Calculated properties

Formula	Functional	Δz of Hf from the topmost clean-surface atoms (positive outward) [Å]	Shift of Hf from its lattice site [Å]	Shortest Hf–Mo distance [Å]	Shortest Hf–Si distance [Å]	Partial charge on Hf from Bader analysis [e]	Maximum host-atom displacement [Å]
Hf in place of one Si atom 4.5 Å below the Si-terminated hexagonal MoSi2(10-11) surface	rev-vdW-DF2	-4.48	0.08	2.67	2.69	1.18	0.20